Relaxed structures from a DFT study of In on Ga's site next to Mn on Ga's site in GaN (P63mc)

They can include metastable forms, forms that only their symmetry keeps from distorting, and reference structures, such as a clean host or a free molecule. Many lattices were held, and may come from another functional. Learned potentials proposed many of the starting structures, and made any amorphous part.

A supercell with the defect (76 Ga, 1 In, 1 Mn and 78 N atoms, net moment 4 μB), relaxed in HSE06:
156
Lattice="11.1438 -2.7574 5.1846 -1.592 -8.2721 10.3692 6.3679 -5.5148 -10.3692" pbc="T T T"
N 7.956 -6.44 -8.407
Ga 6.369 -7.367 -7.77
N 6.408 -7.41 -5.806
N 9.564 -7.356 -5.826
N 12.739 -7.352 -5.826
N 4.749 -4.532 -5.808
Ga 6.376 -9.226 -5.178
Mn 4.823 -6.409 -5.223
Ga 7.974 -6.443 -5.178
Ga 11.15 -6.432 -5.19
N 4.973 -6.324 -3.31
N 6.371 -9.198 -3.223
N 9.551 -9.191 -3.233
N 12.731 -9.187 -3.237
N 15.92 -9.19 -3.213
N 8.012 -6.427 -3.229
N 11.157 -6.428 -3.238
N 3.185 -3.673 -3.223
N 6.401 -3.637 -3.228
Ga 4.789 -10.15 -2.595
Ga 7.965 -10.118 -2.591
Ga 11.14 -10.114 -2.605
Ga 14.315 -10.117 -2.599
Ga 6.442 -7.353 -2.596
Ga 9.581 -7.355 -2.591
Ga 12.741 -7.346 -2.603
Ga 15.911 -7.344 -2.585
Ga 7.974 -4.589 -2.593
Ga 4.816 -4.536 -2.596
N 11.12 -10.115 -0.656
N 14.29 -10.132 -0.661
N 12.728 -7.333 -0.655
N 6.367 -12.872 -0.632
N 4.772 -10.115 -0.639
N 7.952 -10.114 -0.639
N 6.372 -7.353 -0.642
N 9.554 -7.353 -0.637
N 4.779 -4.595 -0.642
N 7.96 -4.595 -0.639
N 11.14 -4.59 -0.642
N 3.183 -1.839 -0.633
N 3.195 -7.348 -0.523
Ga 4.776 -11.953 0.005
Ga 7.958 -11.951 0.001
Ga 14.327 -11.977 -0.048
Ga 11.144 -11.948 -0.009
Ga 3.184 -9.205 0.024
Ga 6.363 -9.193 -0.002
Ga 9.542 -9.192 -0.003
Ga 12.71 -9.178 -0.049
Ga 4.796 -6.423 0.03
Ga 7.965 -6.432 0.001
Ga 11.139 -6.426 -0.002
Ga 14.306 -6.411 0.006
Ga 3.184 -3.678 -0.001
Ga 6.371 -3.674 0.001
Ga 9.55 -3.675 -0.001
Ga 1.59 -0.922 0.006
N 14.335 -12.089 1.891
N 11.145 -11.947 1.948
N 9.522 -9.189 1.95
N 12.618 -9.115 1.891
N 9.55 -14.707 1.954
N 4.774 -11.952 1.961
N 7.955 -11.953 1.956
N 3.182 -9.201 1.971
N 6.357 -9.191 1.952
N 1.586 -6.432 1.97
N 4.784 -6.431 1.974
N 7.956 -6.432 1.953
N 11.125 -6.409 1.952
N 3.184 -3.68 1.953
N 6.364 -3.682 1.954
N 9.545 -3.675 1.953
In 14.359 -10.092 2.544
Ga 6.364 -12.873 2.597
Ga 9.551 -12.868 2.588
Ga 12.725 -12.897 2.582
Ga 4.774 -10.113 2.6
Ga 7.944 -10.113 2.59
Ga 11.111 -10.103 2.581
Ga 3.184 -7.355 2.59
Ga 6.371 -7.355 2.598
Ga 9.546 -7.351 2.587
Ga 12.711 -7.321 2.587
Ga 1.593 -4.597 2.6
Ga 4.775 -4.594 2.599
Ga 7.958 -4.595 2.593
Ga 11.135 -4.583 2.596
Ga 3.184 -1.841 2.592
Ga 6.361 -1.847 2.59
N 14.329 -15.626 4.548
N 9.553 -12.866 4.542
N 12.738 -12.866 4.539
N 4.782 -10.102 4.549
N 7.958 -10.113 4.543
N 11.147 -10.108 4.538
N 3.189 -7.357 4.545
N 6.373 -7.352 4.547
N 9.554 -7.355 4.542
N 12.735 -7.353 4.543
N 4.779 -4.595 4.549
N 7.963 -4.594 4.549
N 6.361 -12.874 4.551
N 1.581 -10.093 4.551
N 1.605 -4.613 4.55
N 11.141 -4.593 4.552
Ga 12.737 -14.704 5.18
Ga 7.959 -11.951 5.182
Ga 4.778 -11.936 5.193
Ga 11.146 -11.946 5.179
Ga 3.184 -9.191 5.185
Ga 6.373 -9.188 5.184
Ga 9.551 -9.194 5.178
Ga 12.726 -9.184 5.207
Ga 1.598 -6.446 5.184
Ga 4.777 -6.435 5.178
Ga 7.964 -6.434 5.18
Ga 11.143 -6.433 5.182
Ga 3.186 -3.678 5.184
Ga 6.369 -3.674 5.182
Ga 9.552 -3.675 5.194
N 12.738 -14.701 7.132
N 7.969 -11.944 7.135
N 11.147 -11.947 7.133
N 3.185 -9.19 7.141
N 6.378 -9.183 7.134
N 9.555 -9.196 7.13
N 1.594 -6.439 7.14
N 4.776 -6.436 7.13
N 7.965 -6.438 7.131
N 11.148 -6.439 7.134
Ga 9.557 -12.864 7.773
Ga 12.731 -12.867 7.785
Ga 1.593 -10.106 7.782
Ga 4.789 -10.087 7.779
Ga 7.963 -10.108 7.773
Ga 11.142 -10.113 7.781
Ga 0.008 -7.365 7.782
Ga 3.186 -7.353 7.777
Ga 6.368 -7.35 7.765
Ga 9.558 -7.361 7.765
N 4.772 -10.111 9.732
N 7.957 -10.112 9.728
N 11.143 -10.112 9.733
N 3.181 -7.354 9.731
N 6.353 -7.369 9.713
N 9.563 -7.371 9.714
Ga 11.137 -11.943 10.373
Ga 3.183 -9.191 10.37
Ga 6.365 -9.196 10.367
Ga 9.551 -9.2 10.368
N 11.144 -11.955 12.328
N 6.357 -9.215 12.32
N 9.563 -9.222 12.322
Ga 7.957 -10.115 12.961
